Calculated properties

wurtzite GaN [P63mc], Mn on Ga's site next to interstitial F, charge +1, spin 1, about Cs symmetry, nucleus: Ga with 4 N at 1.93 to 2.02 Å, 3.23 Å from the atom with the most spin by r2SCAN on HSE06 geometries (remark: may be spin-contaminated; the isotropic part lacks core polarization; in a test radical the isotropic part was over 25% off the all-electron value) → A_iso(⁶⁹Ga) 31.8 MHz, ⁶⁹Ga anisotropic hyperfine parameter b (A∥ = a + 2b) 2.42 MHz
the gas-phase protolysis Sb(N(CH3)2)3 + CH3OH → Sb(N(CH3)2)2(CH3O) + HN(CH3)2 by ωB97M-V//ωB97X-D3(BJ) → heat of reaction ΔH at 298 K -32.5 kJ/mol, reaction free energy ΔG at 100 °C and 1 bar -37.1 kJ/mol, reaction free energy ΔG at 200 °C and 1 bar -38.6 kJ/mol, reaction free energy ΔG at 300 °C and 1 bar -40.2 kJ/mol, reaction free energy ΔG at 400 °C and 1 bar -41.7 kJ/mol
amorphous In-Ga oxide (In:Ga = 1:5), O atom (bonded to 1 In and 2 Ga at 1.81 to 2.12 Å), defect-free, quenched sample 8 by r2SCAN with semicore states (remark: such values missed their lab check; a learned potential made the glass) → ¹⁷O quadrupolar coupling constant C_Q 5.45 MHz
the aqueous cleavage of the B-N bond of B(NH2)(OH)-NHB(NH2)2 (a cluster model of boron nitride) by HF with H3O⁺, 3 further explicit waters, etchant at 1 mol/L, its parts already together, associative path by LC-ωPBE-D3(BJ)/SMD//B3LYP-D4 (remark: this method missed its lab check; the change with temperature is unreliable; probably overstates the barrier, as another protonated group would leave first; rough, as its top isn't a saddle) → per-bond log10 TST rate (rate in s⁻¹) for 1 M preassociated etchant at T = 80 °C 2.2
cleavage of AlHCl* into AlH* + Cl* on a D0₂₃ ZrAl3(110) slab terminated by Al by RPBE//rev-vdW-DF2 (remark: this method puts whole depositions too far uphill) → reaction energy at infinite separation of the adsorbed species 0.04 eV
In-Ga-Zn oxide (amorphous, 1:1:4 metal atomic ratio), Zn atom (neighbours O at 2.01, 2.05 and 2.13 Å; H at 1.64 Å; nearest metal Zn at 2.79 Å; 1.64 Å from the defect) at an O vacancy with one H 2.3 Å away (charge 0; as H on metal; the missing O was bonded to 1 In and 3 Zn; the metals nearest to the vacant site are Zn at 1.7 Å, Zn at 1.8 Å, Zn at 1.8 Å, In at 2.3 Å and Ga at 3.6 Å) by LAK on r2SCAN geometries (remark: a learned potential made the glass; it may ionize in a larger cell; this form is never the stable one in HSE06) → s-like net spin within the atom's PAW radius -0.007 electrons, p-orbital spin population in the atom's PAW sphere 0.005 electrons, local d spin magnetization in the PAW sphere 0.019 electrons
zirconium(IV) carbide (ZrC) [Fm-3m, No. 225], vacancy-mediated migration of bismuth, C-substitutional, in a pair with V_C, rich limits at Δμi = 0 or zero vacancy formation energy, whichever is reached first, without other compounds by DFT (r2SCAN) (remark: this method missed its lab check; diffusion in real samples may be far faster) → activation energy of diffusion with equilibrium vacancies, Zr-rich 3.42 eV, activation energy of diffusion with equilibrium vacancies, C-rich 4.56 eV
beta-Ga2O3 [C2/m], N on O's site next to Zn on Ga's site, charge +2, spin 1, on the Ga site with 4 O at a mean 1.84 Å and the O site with 3 Ga at a mean 1.91 Å, about C1 symmetry by hybrid DFT (HSE06) (remark: the ground state is unsure) → integrated spin density summed over all Ga sites 0.05 electrons, integrated spin density summed over all N sites 1.32 electrons, integrated spin density summed over all O sites 0.58 electrons, integrated spin density summed over all Zn sites 0.04 electrons
the reaction CH2CHCH2* → CH2CHCH* + H* on Rh(100) by optB88-vdW//rev-vdW-DF2 (remark: not checked against measurements) → reaction energy at infinite separation of the adsorbed species -0.04 eV
the reaction Si3H8* → SiH3SiH2* + SiH3* on Ni/Si-terminated NiSi(111) precovered with 1.9 acac per nm², 1.54 nm² cell, acac: acetylacetonate by r2SCAN+rVV10//rev-vdW-DF2 (remark: not checked against measurements; an adsorbed state may be short-lived) → reaction energy at infinite separation of the adsorbed species -1.37 eV
Rh_i in a-SiBCN:H (8% H), most stable site in each amorphous cell, cell-averaged by PBEsol on r2SCAN geometries (remark: not checked against measurements; the glass is a bond-switching model; the guest binds to a flaw of the glass in some cells; charge or spin leaves the guest in some cells; an electronic state is unsure; this method may prefer other sites) → (−/+) defect level above the top of the valence band 1.05 eV
Al(Me-amd)I2 adsorbed on Al/Sc-terminated Al3Sc(111), Me-amd: N,N'-dimethylacetamidinate by rev-vdW-DF2 (remark: this method missed its lab check on binding energies; an adsorbate has partly split; some starts fell apart, so it may be short-lived) → Gibbs adsorption energy within the harmonic approximation at 300 °C and 10 Pa -0.24 eV, Gibbs adsorption energy within the harmonic approximation at 400 °C and 10 Pa 0.07 eV